Calculated properties

Calculations on a surface Mo atom (bonded to H and 10 Mo, and to Hf of the adsorbate; 0.1 Å above the adsorbate-free surface's top heavy atom) beside reacted HfCp2Me2 (split into C11H13Hf (on Mo) and CH3 (on Mo)) on Mo(110) (clean surface) (coverage 0.89 per nm²) with r2SCAN+rVV10 (remark: other products may be lower) yield a bond length Mo-H of 1.98 Å, a shortest bond length Mo-Mo of 2.66 Å, a longest bond length Mo-Mo of 3.18 Å and a bond length Mo-Hf (to the adsorbate) of 3.40 Å.